Calculated properties

We ran PBEsol on r²SCAN geometries on Ge on Ni's site in amorphous Ni55W45 (mean over sites) (remark: not checked against measurements; a learned potential made the glass) and found that its substitution energy relative to bulk Ge and bulk Ni is -0.37 eV.